Relaxed structures from a DFT study of Si on Ga's site next to Zn on Ga's site in Ga2O3 (C2/m); at a 4-fold site of Ga

They can include metastable forms, forms that only their symmetry keeps from distorting, and reference structures, such as a clean host or a free molecule. Many lattices were held, and may come from another functional. Learned potentials proposed many of the starting structures, and made any amorphous part.

A supercell with the defect (30 Ga, 48 O, 1 Si and 1 Zn atoms, charge +1, net moment 1 μB), relaxed in r2SCAN:
80
Lattice="-7.5171 -1.5199 5.6388 -6.1283 7.5996 -0.0022 -4.7395 -7.5996 -5.6432" pbc="T T T"
O -8.826 -3.028 -5.285
Ga -6.939 -6.054 -4.578
Ga -6.946 -3.035 -4.581
O -5.028 -6.08 -4.281
O -11.141 -1.515 -4.293
Ga -4.041 -4.559 -3.981
Ga -10.168 -3.045 -3.971
Ga -10.148 0.009 -3.976
O -7.306 -7.594 -3.448
O -7.32 -4.551 -3.41
O -7.312 -1.498 -3.433
O -9.707 -6.088 -2.218
O -9.692 -3.05 -2.195
O -3.605 -1.485 -2.214
O -9.697 -0.005 -2.201
O -9.701 3.043 -2.213
Ga -12.968 -3.053 -1.696
Ga -6.874 -1.526 -1.661
Ga -12.945 0.004 -1.678
Zn -6.898 1.595 -1.678
Ga -6.833 -4.555 -1.634
O -11.968 -4.567 -1.385
O -5.845 -3.024 -1.365
O -11.973 -1.534 -1.383
O -11.957 1.526 -1.368
O -5.874 3.262 -1.399
O -5.849 -0.003 -1.213
Ga -10.039 -7.608 -1.06
Ga -3.915 -3.034 -1.082
Ga -10.043 1.525 -1.051
Ga -10.065 -4.566 -1.038
Ga -10.072 -1.523 -1.046
Ga -3.874 0.015 -1.028
O -8.037 4.592 -0.559
O -14.286 -3.034 -0.366
O -14.298 -0.003 -0.396
O -2.012 0.006 -0.358
O -8.168 -4.562 -0.296
O -8.189 -1.523 -0.349
O -8.224 1.521 -0.283
O -16.374 -1.547 0.306
O -4.031 -1.548 0.34
O -4.087 1.538 0.344
O -10.197 3.1 0.347
O -10.219 -6.057 0.354
O -10.215 -3.058 0.381
O -10.263 -0.022 0.36
Ga -14.477 -1.506 1.023
Ga -8.379 0.005 1.022
Ga -8.293 6.101 1.039
Ga -8.335 -3.035 1.055
Ga -14.464 1.507 1.051
Ga -8.329 2.98 1.058
O -6.378 -0.018 1.217
O -12.563 -4.561 1.375
O -6.431 -3.044 1.376
O -12.585 -1.516 1.413
O -12.559 1.546 1.377
O -6.419 3.033 1.353
Ga -11.582 -3.034 1.647
Ga -5.388 -1.553 1.624
Ga -11.593 0.01 1.662
Ga -5.411 1.529 1.65
Ga -11.536 3.048 1.653
O -14.857 0.002 2.135
O -8.64 4.552 2.142
O -8.672 -1.515 2.203
O -8.695 1.484 2.241
O -8.647 -4.545 2.379
O -11.162 0.021 3.45
O -11.031 3.053 3.424
O -11.123 6.056 3.408
Ga -8.209 -1.546 3.971
Ga -8.216 1.5 4.011
Si -14.316 3.049 3.965
O -7.204 -0.03 4.236
O -13.429 4.429 4.213
Ga -11.457 1.555 4.595
Ga -11.423 4.544 4.592
O -9.558 1.516 5.302

A supercell with the defect (30 Ga, 48 O, 1 Si and 1 Zn atoms, charge +1, net moment 1 μB), relaxed in HSE06:
80
Lattice="-7.5171 -1.5199 5.6388 -6.1283 7.5996 -0.0022 -4.7395 -7.5996 -5.6432" pbc="T T T"
O -8.819 -3.031 -5.274
Ga -6.927 -6.051 -4.572
Ga -6.939 -3.037 -4.578
O -5.016 -6.078 -4.278
O -11.132 -1.516 -4.299
Ga -4.039 -4.557 -3.981
Ga -10.174 -3.05 -3.979
Ga -10.15 0.007 -3.979
O -7.273 -7.593 -3.449
O -7.294 -4.551 -3.406
O -7.281 -1.498 -3.428
O -9.738 -6.093 -2.23
O -9.716 -3.052 -2.2
O -3.648 -1.477 -2.209
O -9.719 -0.004 -2.202
O -9.723 3.045 -2.21
Ga -12.958 -3.055 -1.689
Ga -6.891 -1.552 -1.657
Ga -12.939 0 -1.677
Zn -6.934 1.636 -1.676
Ga -6.826 -4.562 -1.63
O -11.972 -4.568 -1.377
O -5.853 -3.03 -1.356
O -11.977 -1.535 -1.383
O -11.963 1.522 -1.36
O -5.877 3.277 -1.391
O -5.867 -0.014 -1.179
Ga -10.04 -7.611 -1.068
Ga -3.916 -3.031 -1.08
Ga -10.067 -4.569 -1.043
Ga -10.081 -1.524 -1.049
Ga -3.848 0.018 -1.019
Ga -10.052 1.524 -1.049
O -8.04 4.608 -0.576
O -14.285 -3.035 -0.375
O -8.201 -1.527 -0.36
O -14.303 -0.004 -0.416
O -2.001 0.008 -0.368
O -8.171 -4.564 -0.306
O -8.245 1.522 -0.275
O -16.368 -1.552 0.313
O -10.215 -6.055 0.359
O -10.215 -3.059 0.391
O -4.019 -1.547 0.352
O -10.266 -0.025 0.374
O -4.076 1.535 0.354
O -10.197 3.107 0.364
Ga -14.473 -1.504 1.024
Ga -8.382 0.004 1.024
Ga -14.46 1.502 1.043
Ga -8.284 6.098 1.045
Ga -8.337 -3.035 1.056
O -6.36 -0.02 1.15
Ga -8.336 2.968 1.08
O -6.417 3.028 1.346
O -12.555 -4.562 1.374
O -6.429 -3.042 1.367
O -12.579 -1.516 1.401
O -12.555 1.548 1.371
Ga -11.587 -3.032 1.646
Ga -5.395 -1.551 1.614
Ga -5.418 1.523 1.637
Ga -11.605 0.01 1.662
Ga -11.547 3.052 1.653
O -14.825 0.001 2.123
O -8.613 4.549 2.148
O -8.644 -1.512 2.202
O -8.668 1.474 2.253
O -8.634 -4.54 2.378
O -11.052 3.054 3.422
O -11.15 6.057 3.398
O -11.202 0.018 3.454
Ga -8.195 -1.541 3.969
Ga -8.206 1.498 4.02
Si -14.313 3.063 3.964
O -7.205 -0.029 4.248
O -13.427 4.437 4.214
Ga -11.457 1.557 4.595
Ga -11.417 4.545 4.59
O -9.556 1.514 5.297

A supercell with the defect (30 Ga, 48 O, 1 Si and 1 Zn atoms, charge +1, net moment 1 μB), relaxed in PBEsol:
80
Lattice="-7.5171 -1.5199 5.6388 -6.1283 7.5996 -0.0022 -4.7395 -7.5996 -5.6432" pbc="T T T"
O -8.829 -3.024 -5.286
Ga -6.95 -6.059 -4.583
Ga -6.947 -3.033 -4.576
O -5.038 -6.081 -4.275
O -11.148 -1.514 -4.297
Ga -4.05 -4.561 -3.982
Ga -10.173 -3.042 -3.974
Ga -10.159 0.008 -3.98
O -7.32 -7.593 -3.443
O -7.327 -4.553 -3.412
O -7.318 -1.501 -3.434
O -9.695 -6.084 -2.211
O -9.687 -3.049 -2.2
O -3.57 -1.5 -2.22
O -9.69 -0.001 -2.207
O -9.699 3.038 -2.215
Ga -12.962 -3.052 -1.696
Ga -6.84 -1.499 -1.662
Ga -12.945 0.002 -1.675
Zn -6.859 1.573 -1.665
Ga -6.832 -4.553 -1.637
O -11.97 -4.571 -1.385
O -5.845 -3.026 -1.369
O -11.966 -1.532 -1.394
O -11.96 1.526 -1.363
O -5.87 3.253 -1.397
O -5.825 -0.004 -1.275
Ga -10.047 -7.61 -1.063
Ga -3.92 -3.034 -1.084
Ga -10.06 -1.523 -1.051
Ga -10.064 -4.564 -1.042
Ga -3.911 0.011 -1.05
Ga -10.038 1.523 -1.049
O -8.045 4.581 -0.547
O -14.283 -3.034 -0.368
O -8.176 -1.52 -0.353
O -14.298 -0.003 -0.391
O -2.032 0.004 -0.357
O -8.166 -4.563 -0.297
O -8.211 1.524 -0.285
O -4.045 -1.551 0.342
O -16.371 -1.543 0.314
O -4.098 1.542 0.343
O -10.201 3.094 0.345
O -10.221 -6.064 0.359
O -10.213 -3.06 0.373
O -10.252 -0.018 0.352
Ga -14.467 -1.512 1.026
Ga -8.358 0.006 1.028
Ga -14.461 1.507 1.046
Ga -8.306 6.104 1.039
Ga -8.332 -3.031 1.051
Ga -8.329 2.985 1.055
O -6.404 -0.012 1.318
O -12.56 -4.558 1.372
O -6.431 -3.042 1.379
O -12.567 -1.513 1.384
O -12.555 1.542 1.375
O -6.42 3.035 1.358
Ga -11.575 -3.033 1.649
Ga -5.403 -1.539 1.632
Ga -11.579 0.009 1.659
Ga -5.422 1.524 1.656
Ga -11.538 3.051 1.655
O -14.855 0.004 2.145
O -8.648 4.554 2.143
O -8.695 -1.519 2.201
O -8.716 1.492 2.241
O -8.651 -4.551 2.368
O -11.126 0.029 3.442
O -11.029 3.054 3.424
O -11.111 6.054 3.416
Ga -8.228 -1.545 3.97
Ga -8.219 1.497 4.007
Si -14.322 3.045 3.964
O -13.435 4.436 4.214
O -7.219 -0.035 4.256
Ga -11.454 1.553 4.594
Ga -11.423 4.545 4.591
O -9.559 1.519 5.305

A supercell with the defect (30 Ga, 48 O, 1 Si and 1 Zn atoms, charge +1, net moment 1 μB), relaxed in RPBE:
80
Lattice="-7.5171 -1.5199 5.6388 -6.1283 7.5996 -0.0022 -4.7395 -7.5996 -5.6432" pbc="T T T"
O -8.839 -3.024 -5.298
Ga -6.961 -6.06 -4.574
Ga -6.958 -3.034 -4.57
O -5.047 -6.084 -4.264
O -11.154 -1.514 -4.281
Ga -4.048 -4.563 -3.981
Ga -10.164 -3.042 -3.968
Ga -10.15 0.008 -3.975
O -7.371 -7.596 -3.437
O -7.377 -4.554 -3.406
O -7.372 -1.501 -3.43
O -9.644 -6.082 -2.217
O -9.635 -3.049 -2.203
O -3.518 -1.502 -2.229
O -9.643 -0.003 -2.211
O -9.651 3.038 -2.224
Ga -12.972 -3.052 -1.7
Ga -6.851 -1.499 -1.668
Ga -12.95 0.001 -1.678
Zn -6.862 1.576 -1.669
Ga -6.842 -4.553 -1.639
O -11.963 -4.57 -1.4
O -5.84 -3.026 -1.384
O -11.96 -1.534 -1.403
O -11.953 1.527 -1.379
O -5.863 3.259 -1.411
O -5.815 -0.005 -1.298
Ga -10.035 -7.608 -1.071
Ga -3.913 -3.035 -1.097
Ga -10.051 -1.525 -1.055
Ga -3.898 0.009 -1.061
Ga -10.029 1.523 -1.056
Ga -10.055 -4.563 -1.049
O -8.027 4.577 -0.532
O -14.274 -3.034 -0.354
O -14.286 -0.002 -0.376
O -8.158 -4.563 -0.282
O -8.166 -1.521 -0.338
O -2.019 0.006 -0.344
O -8.2 1.523 -0.276
O -10.231 -6.063 0.347
O -4.052 -1.551 0.325
O -16.386 -1.543 0.298
O -10.262 -0.018 0.339
O -4.111 1.543 0.327
O -10.212 3.094 0.329
O -10.223 -3.06 0.365
Ga -14.48 -1.512 1.033
Ga -8.365 0.006 1.038
Ga -8.312 6.102 1.044
Ga -8.341 -3.031 1.064
Ga -14.472 1.507 1.059
Ga -8.336 2.992 1.055
O -6.411 -0.011 1.333
O -12.57 -4.559 1.386
O -6.436 -3.04 1.396
O -12.581 -1.512 1.413
O -12.563 1.54 1.39
O -6.427 3.038 1.372
Ga -5.393 -1.537 1.633
Ga -11.574 -3.033 1.651
Ga -11.572 0.008 1.661
Ga -5.416 1.525 1.659
Ga -11.533 3.05 1.656
O -8.698 4.556 2.147
O -8.746 -1.518 2.211
O -14.917 0.003 2.151
O -8.765 1.496 2.244
O -8.685 -4.552 2.385
O -11.075 0.029 3.434
O -10.981 3.054 3.417
O -11.057 6.054 3.409
Ga -8.231 -1.545 3.969
Ga -8.225 1.498 4.002
Si -14.323 3.045 3.967
O -7.208 -0.033 4.234
O -13.429 4.431 4.206
Ga -11.444 1.553 4.586
Ga -11.418 4.544 4.581
O -9.549 1.519 5.316
